## Ba₆PtS₅ in C2/m
HSE06 results
shortest distance between two atoms: 3.192 Å

## ordered Mg₀.₇₅Cd₀.₂₅S in P4̄3m, tellurium atom occupying a sulfur lattice site, 1-in-16 replacement
r²SCAN results
lattice constant a: 5.760 Å
mean distance from the doped site to its 4 nearest neighbours: 2.735 Å
change in volume per atom: 2.421 %